{"formula": "Au2Tl3Ga", "sg": "Fmm2", "xc": "PBE+D3(BJ)", "remark": "doubtful: it includes the strain energy of another functional's geometry", "mixing energy relative to AuTl2 and AuGa2 in the I4/mcm structure [meV atom⁻¹]": 48.67}